First-principles data

With DD-PBE0 on HSE06 geometries, we obtain for a complex of a F substitutional on O and a Zn vacancy in wurtzite ZnO in P6_3mc (charge 0, spin 1/2, about C1 symmetry, nucleus: Zn with 4 O at 1.94 to 2.00 Å, 2.0 Å from the atom with the most spin, the lower in isotropic coupling's size of 2 such) a ⁶⁷Zn quadrupolar coupling constant CQ of 17.0 MHz and a spin density integrated over the atom's Voronoi cell of 0.005 electrons.

With HSE06, we obtain for a Mn substitutional on Ga in ZnGaInO4 in P2/m (Ga and Zn ordered in rows, charge 0, spin 2, about Cs symmetry, nucleus: Zn with 4 O at 1.97 to 2.03 Å, 3.13 Å from the atom with the most spin, mean of 2 alike) a ⁶⁷Zn quadrupolar coupling constant CQ of 8.71 MHz, an EFG asymmetry (Vxx − Vyy)/Vzz of 0.85, a spin density integrated over the atom's Voronoi cell of 0.003 electrons, a l = 0 projected spin population in the atom's PAW sphere of 0.002 electrons and an atomic p spin population ρp (PAW sphere) of 0.001 electrons.

Calculations on a complex of a substitutional Zn atom and interstitial Fe in diamond cubic Si in Fd-3m (charge -1, spin 3/2, about C3v symmetry, nucleus: Zn with 4 Si at 2.29 to 2.42 Å and 1 Fe at 2.46 Å, part of the defect, 2.46 Å from the atom with the most spin) with r²SCAN on HSE06 geometries yield a ⁶⁷Zn quadrupolar coupling constant CQ of -23.1 MHz and a spin density integrated over the atom's Voronoi cell of 0.058 electrons.